Computed values

| Formula | Space group | Case | Method | Remark | Mean Fermi velocity [×10⁵ m/s] |
|---|---|---|---|---|---|
| La3MgBi5 | P63/mcm | r2SCAN structure | PBEsol | without dispersion, so weakly bound layers or chains may lie too far apart | 4.11 |